| Crystal | Symmetry | Case | Functional | Remark | Result |
|---|---|---|---|---|---|
| NiPdSn8 | C222 | - | r²SCAN | - | volume per atom 23.5 Å^3/atom |
| SrMnNiAs2 | I-4m2 | - | MACE-MPA-0 (machine-learned potential) | doubtful: it relaxed to a cell whose proportions differ from the given one's by over 8% | bulk elastic modulus 53 GPa |
| Mn7CuN2 | P4/mmm | - | r²SCAN | - | volume per atom 12.5 Å^3/atom |
| Mn2Se3 | P21/m | - | DFT-LDA | - | magnetic moment per atom 1.46 μB per atom |
| TiNb2AlC2 | P63/mmc | - | PET-OMAD-S (machine-learned potential) | - | volume per atom 12.9 Å^3/atom |
| Bi4As2Se3 | P-3m1 | - | HSE12 | - | computed smallest valence-to-conduction band gap at the same k-point 0.884 eV |
| Au2CuAlTe4 | Aem2 | at a pressure of 1 GPa | HSE | - | DOS within ~0.4 eV of E_F 0.446 states/eV per atom |
| SmNiRuGe2 | I-4m2 | - | MACE-MPA-0 (machine-learned potential) | - | lowest q = 0 optical phonon frequency ν_opt (minus sign if imaginary) 84.43 1/cm |
| CoFeBi2O8 | Cmmm | +1.5% biaxial strain in the (100) plane | GGA-PBEsol | - | volume per atom 11.9 Å^3/atom |
| Fe5B2Ga | I4/mcm | at the lattice parameters of Fe5B2Si | r²SCAN | - | DOS within ~0.4 eV of E_F 0.530 states/eV per atom; spin polarization P close to the Fermi level -31.64 %; largest local magnetic moment (spin contribution) 2.426 μ_B |
| CaP2GeO6 | R-3 | at the lattice parameters of CaB2GeO6 | r²SCAN | - | mean nearest-neighbour distance 1.693 angstrom; mean P-site bond distance (CN = 3) 1.564 angstrom |
| NiCo3Ge3Si | R3 | - | GGA-PBEsol | - | mass per unit volume 8.545 g/cm3; mean nearest-neighbour distance 2.351 angstrom; unit cell dimension a 6.427 angstrom; lattice constant c 7.847 angstrom; mean Ni-site bond distance (CN = 13) 2.599 angstrom |
| Ni12AlP3 | P4/mmm | - | r²SCAN | - | volume per atom 10.5 Å^3/atom |
| NiPtBi2O8 | P2/m | - | PET-OMat-S (machine-learned potential) | - | bulk elastic modulus 138 GPa |
| K2MgGeS4 | I-42m | - | BLYP+D3 | - | lowest q = 0 optical phonon frequency ν_opt (minus sign if imaginary) 62.66 1/cm |
| RhPtCuAl6 | P4mm | - | MACE-MPA-0 (machine-learned potential) | - | bulk elastic modulus 118 GPa |